Calculated properties

compound	symmetry	method	elastic constant C44 [GPa]	Poisson's ratio (Hill average)	longitudinal speed of sound in a polycrystal [km/s]	transverse speed of sound in a polycrystal [km/s]	elastic Debye temperature [K]
Nb2Mo	I4/mmm	PET-OMAD-S (machine-learned potential)	41.53	0.365	5.189	2.396	314.1
HfTiTaSn	P4mm	PET-OMat-S (machine-learned potential)	75.24	0.333	4.118	2.061	255.1